First-principles data

crystal; space group; theory; remark; conduction-band effective mass [m_0]
FrCuO2; Cmcm; TM; doubtful; 1.51